First-principles data

The (010) surface of Zn3TaN4 in Pmn21 was studied in r²SCAN, where its vacuum work function equals 5.52 eV.
Within r²SCAN, the (10-12) surface of YRh2 in P63/mmc is found to have a vacuum work function of 3.41 eV.
A (103) slab of tetragonal AcNi2Sb2 in P4/nmm (no spin) was studied in r²SCAN, where its vacuum work function equals 3.82 eV.
A (101) slab of orthorhombic SrIrGa4 in Pmma was studied in r²SCAN, where its vacuum work function equals 3.18 eV.
Within r2SCAN+rVV10, a (0001) slab of hexagonal CsPt3In4Ga in P6/mmm is found to have a vacuum work function of 1.81 eV.
Within r²SCAN, a (001) slab of monoclinic Ti9O2N8 in C2/m is found to have a vacuum work function of 3.35 eV.
A (130) slab of orthorhombic Hf3ZnO in Cmcm was studied in r²SCAN, where its vacuum work function equals 3.94 eV.
Within r²SCAN, a (111) slab of tetragonal TaZnGa2 in P4/mmm is found to have a vacuum work function of 4.50 eV.
A (01-12) slab of trigonal Mg3Ni2 in P-3m1 (no spin) was studied in r²SCAN, where its vacuum work function equals 3.64 eV.
Within r²SCAN, a (10-12) slab of hexagonal La2Ni2Se in P63/mmc is found to have a vacuum work function of 2.55 eV.
A (11-24) slab of hexagonal TbNiSiH2 in P63/mmc (no spin) was studied in r²SCAN, where its vacuum work function equals 3.98 eV.
Within r²SCAN, a (100) slab of monoclinic Pd3B in P21/c is found to have a vacuum work function of 4.36 eV.
Within r²SCAN, a (011) slab of orthorhombic MoIrB in Pnma is found to have a vacuum work function of 5.29 eV.
Within RPBE, a (100) slab of orthorhombic CoRu in Pmma is found to have a vacuum work function of 4.78 eV.
A (213) slab of tetragonal VAl2Ge in I4/mmm was studied in r²SCAN, where its vacuum work function equals 4.41 eV.
A (110) slab of cubic PtAlSn in F-43m was studied in GGA-PBEsol, where its vacuum work function equals 4.67 eV.